Simulation summary

## chlorine-on-oxygen substitutional defect in InGaZnO4 (amorphous, low density, 5.53 g/cm³), charge -1, as a chloride ion, with two electrons trapped near it, with Cl bonded to Zn at 2.35 Å, In at 2.57 Å, Zn at 2.76 Å, In at 2.93 Å
DFT (r2SCAN) results
remark: a learned potential made the glass; in a larger cell the conduction band may take its electrons
ω_max of the defect (harmonic, host fixed): 256 cm⁻¹
Bader partial charge on that chlorine: -0.69 e

## N_O in amorphous In-Ga-Zn-O (In:Ga:Zn = 1:4:1), charge -1, as a nitride ion, with N bonded to Ga at 1.86 Å, Ga at 1.91 Å, In at 2.12 Å
DFT (r2SCAN) results
remark: a learned potential made the glass
ω_max of the defect (harmonic, host fixed): 699 cm⁻¹
Bader partial charge on that nitrogen: -1.60 e